First-principles data

- Zr2Si (10-10) surface in No. 189, 19.0 Å film: r2SCAN average nearest-neighbor distance 2.757 Å, slab thickness between the outermost nuclei 17.43 Å, smallest interatomic separation 2.673 Å
- Hf3N2 (10-11) surface in No. 167, 6.8 Å film: r2SCAN average nearest-neighbor distance 2.142 Å, slab thickness between the outermost nuclei 5.888 Å, smallest interatomic separation 2.053 Å
- GdPdSb2 (101) surface in No. 129, 8.0 Å film: PBEsol average nearest-neighbor distance 2.799 Å, slab thickness between the outermost nuclei 7.557 Å, smallest interatomic separation 2.585 Å
- MgSc4PdCu2 in R-3m, (11-20) surface, 4.7 Å film: r2SCAN average nearest-neighbor distance 2.626 Å, slab thickness between the outermost nuclei 3.097 Å, smallest interatomic separation 2.514 Å
- Sc4AsS3 (100) surface in No. 139, 10.4 Å film: r2SCAN average nearest-neighbor distance 2.548 Å, slab thickness between the outermost nuclei 8.548 Å, smallest interatomic separation 2.461 Å
- Hf2MoRu (110) surface in No. 123, 11.4 Å film: r2SCAN average nearest-neighbor distance 2.767 Å, slab thickness between the outermost nuclei 9.226 Å, smallest interatomic separation 2.702 Å
- SrPtSb (11-20) surface in No. 187, 11.3 Å film: r2SCAN average nearest-neighbor distance 2.811 Å, slab thickness between the outermost nuclei 9.601 Å, smallest interatomic separation 2.553 Å
- La3Ru2Cu4 (110) surface in No. 12, 7.8 Å film: r2SCAN average nearest-neighbor distance 2.427 Å, slab thickness between the outermost nuclei 6.493 Å, smallest interatomic separation 2.268 Å
- FeCo2 (110) surface in No. 12, 10.2 Å film: PBEsol average nearest-neighbor distance 2.327 Å, slab thickness between the outermost nuclei 8.956 Å, smallest interatomic separation 2.230 Å
- SrAu2Ga2Sn (11-20) surface in No. 164, 6.8 Å film: r2SCAN average nearest-neighbor distance 2.718 Å, slab thickness between the outermost nuclei 4.821 Å, smallest interatomic separation 2.499 Å
- Sc2BiS (11-20) surface in No. 166, 7.6 Å film: r2SCAN average nearest-neighbor distance 2.642 Å, slab thickness between the outermost nuclei 6.658 Å, smallest interatomic separation 2.544 Å
- ThIrAl (10-10) surface in No. 189, 12.3 Å film: r2SCAN average nearest-neighbor distance 2.735 Å, slab thickness between the outermost nuclei 11.12 Å, smallest interatomic separation 2.568 Å
- Nb3Ag2 (110) surface in No. 139, 9.5 Å film: r2SCAN average nearest-neighbor distance 2.735 Å, slab thickness between the outermost nuclei 7.252 Å, smallest interatomic separation 2.665 Å
- FeCo5 (101) surface in No. 123, 14.3 Å film: r2SCAN average nearest-neighbor distance 2.411 Å, slab thickness between the outermost nuclei 13.41 Å, smallest interatomic separation 2.262 Å
- Hf2MoPtSi2 (110) surface in No. 26, 10.1 Å film: r2SCAN average nearest-neighbor distance 2.516 Å, slab thickness between the outermost nuclei 9.574 Å, smallest interatomic separation 2.334 Å
- ThCr2Si2-type BaRu2As2 (101) surface in No. 139, 3.9 Å film: r2SCAN average nearest-neighbor distance 2.589 Å, slab thickness between the outermost nuclei 2.850 Å, smallest interatomic separation 2.345 Å